Computed values

| formula | system | functional | remark | result |
|---|---|---|---|---|
| Re_Hf-doped HfS2 (P-3m1) at 4.17% site fraction, 6.2×10²⁰ Re/cm³ | bulk layered crystal, periodic array of neutral dopants, at the undoped r2SCAN+rVV10 lattice, no spin-orbit coupling | LAK on r²SCAN+rVV10 geometries | not checked against measurements | ratio of doped to pristine conduction band velocity where EF would lie with one electron per dopant, corrected for the array's zone folding 0.93; retained spectral weight (unfolded conduction band, at the level for 1 electron/dopant) 77 %; projection of the conduction band onto Re atoms at the Fermi energy for one electron per dopant atom 12 %; wavefunction weight of the undoped conduction band on the replaced atom, at the nominal Fermi level for one electron per impurity atom 3.4 % |
| crystalline GaAs (F-43m) containing 6.25 Sb_As impurities per hundred As sites (1.4×10²¹ cm⁻³) | periodic array of neutral dopants, at the undoped r2SCAN lattice, no spin-orbit coupling | HSE06 on r²SCAN geometries | not checked against measurements | ratio of doped to pristine conduction band velocity where EF would lie with one electron per dopant, corrected for the array's zone folding 1.01; retained spectral weight (unfolded conduction band, at the level for 1 electron/dopant) 97 %; projection of the conduction band onto Sb atoms at the Fermi energy for one electron per dopant atom 2.7 %; wavefunction weight of the undoped conduction band on the replaced atom, at the nominal Fermi level for one electron per impurity atom 2.4 % |
| I-doped 2H-MoTe2 (P63/mmc) with 1% of Te sites substituted (2.6×10²⁰ cm⁻³) | bulk layered crystal, periodic array of neutral dopants, at the undoped r2SCAN+rVV10 lattice, no spin-orbit coupling | TASK on r²SCAN+rVV10 geometries | not checked against measurements | band velocity at the Fermi surface normalized to the undoped band's (corrected for the dopant array's band folding) 1.02; Fermi-surface spectral weight of the unfolded band 89 %; I-derived fraction of the band at the Fermi level EF 0.4 %; site-projected band weight at the Fermi surface (replaced atom, before doping) 0.2 % |
| Si3Ge (P-4m2) doped with thallium to 3.8×10²⁰ cm⁻³ (3.12% of the germanium sites) | ordered alloy, periodic array of neutral dopants, at the undoped r2SCAN lattice, no spin-orbit coupling | HSE06 on r²SCAN geometries | not checked against measurements; the mass is rough, as the band is strongly mixed | band velocity at the Fermi surface normalized to the undoped band's (corrected for the dopant array's band folding) 0.92 |
| InGaZnO4 (space group R3m) doped with 1.4×10²¹ cm⁻³ As on 11.1% of the In sites | crystal with Ga and Zn in separate layers, periodic array of neutral dopants, at the undoped r2SCAN lattice, site symmetry m, no spin-orbit coupling | HSE06 on r²SCAN geometries | not checked against measurements; another form is close in energy, and other methods may prefer it | ratio of doped to pristine conduction band velocity where EF would lie with one electron per dopant, corrected for the array's zone folding 0.93; retained spectral weight (unfolded conduction band, at the level for 1 electron/dopant) 88 %; projection of the conduction band onto As atoms at the Fermi energy for one electron per dopant atom 2.0 %; wavefunction weight of the undoped conduction band on the replaced atom, at the nominal Fermi level for one electron per impurity atom 2.9 % |
| cubic SrTiO3 (Pm-3m) with W on 12.5% of the Ti sites (2.1×10²¹ cm⁻³) | periodic array of neutral dopants, at the undoped r2SCAN lattice, no spin-orbit coupling | r²SCAN | not checked against measurements | band velocity at the Fermi surface normalized to the undoped band's (corrected for the dopant array's band folding) 1.03; Fermi-surface spectral weight of the unfolded band 94 %; W-derived fraction of the band at the Fermi level EF 21 %; site-projected band weight at the Fermi surface (replaced atom, before doping) 12 % |
| ZnTe (F-43m) with Sb on 3.12% of the Te sites (5.6×10²⁰ cm⁻³) | periodic array of neutral dopants, at the undoped r2SCAN+rVV10 lattice, no spin-orbit coupling | r²SCAN | not checked against measurements | band velocity at the Fermi surface normalized to the undoped band's (corrected for the dopant array's band folding) 0.99; Fermi-surface spectral weight of the unfolded band 75 %; Sb-derived fraction of the band at the Fermi level EF 14 %; site-projected band weight at the Fermi surface (replaced atom, before doping) 2.6 % |
| substitutionally Sn-doped MgZnO2 (Pmc21, 12.5% of Mg sites, 2.6×10²¹ cm⁻³) | ordered alloy, periodic array of neutral dopants, at the undoped r2SCAN lattice, no spin-orbit coupling | LAK on r²SCAN geometries | not checked against measurements; the host is distorted throughout the cell | ratio of doped to pristine conduction band velocity where EF would lie with one electron per dopant, corrected for the array's zone folding 0.73; retained spectral weight (unfolded conduction band, at the level for 1 electron/dopant) 65 %; projection of the conduction band onto Sn atoms at the Fermi energy for one electron per dopant atom 12 %; wavefunction weight of the undoped conduction band on the replaced atom, at the nominal Fermi level for one electron per impurity atom 1.1 % |
| cubic BN (F-43m) doped with Ge on 3.12% of the B sites (2.7×10²¹ cm⁻³) | periodic array of neutral dopants, at the undoped r2SCAN lattice, no spin-orbit coupling | LAK on r²SCAN geometries | not checked against measurements | band velocity at the Fermi surface normalized to the undoped band's (corrected for the dopant array's band folding) 0.99; Fermi-surface spectral weight of the unfolded band 96 %; Ge-derived fraction of the band at the Fermi level EF 9.9 %; site-projected band weight at the Fermi surface (replaced atom, before doping) 2.0 % |
| Mg-doped 4H-SiC (P6₃mc, 1.56% of C sites substituted, 7.6×10²⁰ cm⁻³) | periodic array of neutral dopants, site beside 4 Si (hexagonal), at the undoped r2SCAN lattice, site symmetry m, no spin-orbit coupling | TASK on r²SCAN geometries | not checked against measurements; another form is close in energy, and other methods may prefer it | valence-band velocity renormalisation factor relative to the pristine band, unfolded, at one hole per dopant 0.83; unfolded valence-band spectral weight retained at the filling level for one hole per dopant atom 78 %; share of the band on Mg in the valence band at the level that one hole per dopant would reach 0.5 %; share of the band on the replaced atom before doping, valence band, at the level that one hole per dopant would reach 1.2 % |
| 3C-SiC (F-43m) with Pb on 3.12% of the C sites (1.5×10²¹ cm⁻³) | periodic array of neutral dopants, at the undoped r2SCAN lattice, no spin-orbit coupling | TASK on r²SCAN geometries | not checked against measurements | ratio of doped to pristine conduction band velocity where EF would lie with one electron per dopant, corrected for the array's zone folding 1.02; retained spectral weight (unfolded conduction band, at the level for 1 electron/dopant) 75 %; projection of the conduction band onto Pb atoms at the Fermi energy for one electron per dopant atom 5.9 %; wavefunction weight of the undoped conduction band on the replaced atom, at the nominal Fermi level for one electron per impurity atom 0.9 % |
| F-43m AlSb containing 2.7×10²⁰ cm⁻³ of Si_Sb defects (1.56% of Sb sites) | periodic array of neutral dopants, at the undoped r2SCAN+rVV10 lattice, no spin-orbit coupling | TASK on r²SCAN geometries | not checked against measurements | band velocity at the Fermi surface normalized to the undoped band's (corrected for the dopant array's band folding) 0.99; Fermi-surface spectral weight of the unfolded band 98 %; Si-derived fraction of the band at the Fermi level EF 1.7 %; site-projected band weight at the Fermi surface (replaced atom, before doping) 1.4 % |
| O-site-doped In2O3 (Ia-3) with [S]/([S] + [O]) = 1.04% (4.8×10²⁰ cm⁻³) | periodic array of neutral dopants, at the undoped r2SCAN lattice, no spin-orbit coupling | LAK on r²SCAN geometries | not checked against measurements | ratio of doped to pristine conduction band velocity where EF would lie with one electron per dopant, corrected for the array's zone folding 1; retained spectral weight (unfolded conduction band, at the level for 1 electron/dopant) 99 %; projection of the conduction band onto S atoms at the Fermi energy for one electron per dopant atom 0.6 %; wavefunction weight of the undoped conduction band on the replaced atom, at the nominal Fermi level for one electron per impurity atom 0.4 % |
| 3C-SiC:Mg (F-43m, 1.56% of Si sites, [Mg] = 7.6×10²⁰ cm⁻³) | periodic array of neutral dopants, at the undoped r2SCAN lattice, no spin-orbit coupling | LAK on r²SCAN geometries | not checked against measurements | valence-band velocity renormalisation factor relative to the pristine band, unfolded, at one hole per dopant 0.78; unfolded valence-band spectral weight retained at the filling level for one hole per dopant atom 65 %; share of the band on Mg in the valence band at the level that one hole per dopant would reach 1.3 %; share of the band on the replaced atom before doping, valence band, at the level that one hole per dopant would reach 0.4 % |
| GaP (F-43m) with S on 1.56% of the P sites (3.9×10²⁰ cm⁻³) | periodic array of neutral dopants, at the undoped r2SCAN lattice, no spin-orbit coupling | r²SCAN | not checked against measurements | band velocity at the Fermi surface normalized to the undoped band's (corrected for the dopant array's band folding) 1; Fermi-surface spectral weight of the unfolded band 82 %; S-derived fraction of the band at the Fermi level EF 3.5 %; site-projected band weight at the Fermi surface (replaced atom, before doping) 0.6 % |
| F-43m InSb containing 4.5×10²⁰ cm⁻³ of O_Sb defects (3.12% of Sb sites) | periodic array of neutral dopants, at the undoped r2SCAN+rVV10 lattice, no spin-orbit coupling | TASK on r²SCAN geometries | not checked against measurements; its carriers are neither clearly free nor bound | ratio of doped to pristine conduction band velocity where EF would lie with one electron per dopant, corrected for the array's zone folding 0.73; retained spectral weight (unfolded conduction band, at the level for 1 electron/dopant) 58 %; projection of the conduction band onto O atoms at the Fermi energy for one electron per dopant atom 2.0 %; wavefunction weight of the undoped conduction band on the replaced atom, at the nominal Fermi level for one electron per impurity atom 1.6 % |